clean RuAl(110) surface, surface Al atom (bonded to 6 Ru and 4 Al, and to Cl of the adsorbate; level with the adsorbate-free surface's top heavy atom; one of 2 alike) beside reacted SnCl4 (split into Cl2Sn (on Ru) and 2 × Cl (on Al and Ru)), surface coverage 1.00 nm⁻²; r2SCAN+rVV10 (remark: other products may be lower); shortest Al–Ru bond length 2.51 Å; longest Al–Ru bond length 2.66 Å; smallest bonded Al–Al distance 2.93 Å; Al-Al bond length (max) 2.99 Å; aluminum–chlorine bond distance to the adsorbate 2.40 Å